First-principles data

triclinic C12H12FNO3 (P-1) by r²SCAN+rVV10 -> energy above the convex hull 242 meV atom⁻¹, crystal binding energy relative to isolated atoms 4.96 eV/atom, ρ 1.51 g/cm³
monoclinic ScMnLa2Se6 (P21/c) by r²SCAN+rVV10 -> Bader volume averaged over La sites 21.3 Å3, Bader volume averaged over Mn sites 11.3 Å3, Bader volume averaged over Sc sites 10.6 Å3, Bader volume averaged over Se sites 30.4 Å3